ordered MnCoHf0.5Zr0.5Si2 (#21)
functional: r2SCAN
density of electronic states g(E) within roughly 0.4 eV on either side of the Fermi level: 0.722 states/eV per atom
maximum zone-centre vibrational frequency of the computational cell: 481.0 cm-1

W2S3Se (Imm2)
functional: SCAN
density of electronic states g(E) within roughly 0.4 eV on either side of the Fermi level: 0.393 states/eV per atom

Hf2PdSb3 (P-4m2)
functional: HISS
density of electronic states g(E) within roughly 0.4 eV on either side of the Fermi level: 0.366 states/eV per atom

Zr-Ta-Ru-Al compound Zr2TaRu6Al3 (#65), on the lattice of Zr2TaRu6In3
functional: AM05
density of electronic states g(E) within roughly 0.4 eV on either side of the Fermi level: 0.552 states/eV per atom

ordered Ta2.5Nb0.5Si2 (#83)
functional: optB88-vdW
density of electronic states g(E) within roughly 0.4 eV on either side of the Fermi level: 0.547 states/eV per atom
ΔE_mix vs. P4/mbm Nb3Si2 and P4/mbm Ta3Si2: 7.280 meV per atom

Ge (Ia-3)
functional: LDA
density of electronic states g(E) within roughly 0.4 eV on either side of the Fermi level: 0.231 states/eV per atom
maximum zone-centre vibrational frequency of the computational cell: 257.6 cm-1

Mg-In-Zr-Cu compound MgInZr8Cu2 (#139)
functional: PBEsol
density of electronic states g(E) within roughly 0.4 eV on either side of the Fermi level: 0.832 states/eV per atom
Voigt–Reuss–Hill shear modulus: 41.68 GPa
E_Hill: 109.5 GPa
maximum zone-centre vibrational frequency of the computational cell: 253.2 cm-1
ΔE_mix vs. P4/mmm MgZr4Cu and P4/mmm InZr4Cu: -18.64 meV per atom
ν_VRH: 0.313

lanthanum lutetium hydride LaLuH4 (#123), 1 + 1 superlattice
functional: PBEsol+SOC
density of electronic states g(E) within roughly 0.4 eV on either side of the Fermi level: 0.273 states/eV per atom

BAl5N4P2 (#156)
functional: MS1
density of electronic states g(E) within roughly 0.4 eV on either side of the Fermi level: 0.050 states/eV per atom

SrRuO4F (#12)
functional: PBEsol
density of electronic states g(E) within roughly 0.4 eV on either side of the Fermi level: 0.501 states/eV per atom
spin polarisation of the electronic states near the Fermi level: 43.40 %
Voigt–Reuss–Hill shear modulus: 6.72 GPa
E_Hill: 18.70 GPa
max. atomic spin moment ms: 0.403 Bohr magnetons
ν_VRH: 0.391

scandium copper rhodium silicide Sc2Cu3RhSi4 (#21)
functional: r2SCAN
density of electronic states g(E) within roughly 0.4 eV on either side of the Fermi level: 0.410 states/eV per atom
maximum zone-centre vibrational frequency of the computational cell: 502.2 cm-1
ΔE_mix vs. I4/mmm ScRh2Si2 and I4/mmm ScCu2Si2: 24.73 meV per atom

BaSrIn2Al2 (P4mm)
functional: r2SCAN
density of electronic states g(E) within roughly 0.4 eV on either side of the Fermi level: 0.275 states/eV per atom
maximum zone-centre vibrational frequency of the computational cell: 246.4 cm-1

Ti-Hf-Nb-In compound Ti6HfNb2In3 (#65), +1.2% biaxial strain in the (001) plane
functional: r2SCAN+rVV10+SOC
density of electronic states g(E) within roughly 0.4 eV on either side of the Fermi level: 1.096 states/eV per atom
E_strained − E_unstrained: 2.327 meV per atom
average in-plane stress (tensile positive): 1.714 GPa

BaCa3Zn2 (P4mm)
functional: r2SCAN+SOC
density of electronic states g(E) within roughly 0.4 eV on either side of the Fermi level: 0.822 states/eV per atom

iron cobalt sulfide FeCoS2 (#115)
functional: LDA (VWN)
density of electronic states g(E) within roughly 0.4 eV on either side of the Fermi level: 0.546 states/eV per atom

Fe3GaSi2 (P4/mmm)
functional: HISS
density of electronic states g(E) within roughly 0.4 eV on either side of the Fermi level: 0.154 states/eV per atom